Simulation summary

- La-Mg-Al compound LaMg7Al5 (#44), (031) face: r2SCAN surface energy 0.84 J/m²
- Ta5W4B2 (tantalum tungsten boride) (#127), (102) face: r2SCAN work function 4.63 eV
- Ca-Zn compound Ca2Zn17 (#166): r2SCAN ratio of the second-greatest to the greatest of the three principal plasma energies 1, share of sunlight that a flat surface absorbs 27 %, transmittance of daylight through a film 10 nm thick 13 %, plasmonic quality −ε1/ε2 at 633 nm 0.27, reflectance at 633 nm 65 %, contrast of the reflectance between polarisations at 633 nm 1 points
- Mg2PdSb (magnesium palladium antimonide) (#225): r2SCAN energy of formation -0.36 eV per atom
- BaTaNbO6 (P63): r2SCANh theoretical least direct gap 5.29 eV, theoretical band gap with spin-orbit coupling 5.23 eV, density 6.02 g/cm³, energy above competing phases 13 meV/atom
- Rb7Pd6Se12I (#160): HSE06 energy of formation -0.84 eV per atom
- K8NbMo7O24 (potassium niobium molybdenum oxide) (#221): r2SCAN bulk modulus 207 GPa
- MgCu4P2 (magnesium copper phosphide) (#166): G0W0@r2SCAN lifetime of electrons at 2 eV by G0W0 14.5 fs, inelastic mean free path of electrons at 2 eV by G0W0 10.4 nm, inelastic mean free path of electrons at 5 eV by G0W0 2.8 nm, lifetime of holes at 2 eV by G0W0 10.8 fs, inelastic mean free path of holes at 2 eV by G0W0 4.3 nm
- PtSi2 (platinum silicide) (#225), (111) face: r2SCAN surface energy 0.85 J/m²
- Bi5Al2O12 (bismuth aluminum oxide) (#12): r2SCAN (remark: the magnetic order is undecided) net moment 0.05 μB per atom
- NaAl2TaN4 (R-3m): r2SCAN energy of formation -1.25 eV per atom
- ThNiPb (P63mc): r2SCAN shear modulus 49 GPa, Young's modulus 126 GPa